Q: What does optB88-vdW give for a Ti$_{\mathrm{Hf}}$ center (site 2 of 2) in Hf$_5$NbN$_6$ (No. 155) (1/20 substitution)?
A: The density of states within about 0.4 eV of the Fermi level is 0.297 states/eV per atom.

Q: What does r2SCAN+rVV10 give for Ni$_3$In$_2$ (No. 194)?
A: The density of states within about 0.4 eV of the Fermi level is 0.560 states/eV per atom.

Q: What does GFN1-xTB (tight binding) give for a neutral W$_{\mathrm{Se}}$ center (site 1 of 7) in TaW$_3$SSe$_7$ (No. 8) (calculated in a cell of 24 atoms)?
A: The density of states within about 0.4 eV of the Fermi level is 0.359 states/eV per atom.

Q: What does optB86b-vdW give for Ni$_2$Cu$_7$ (No. 189)?
A: The density of states within about 0.4 eV of the Fermi level is 0.656 states/eV per atom.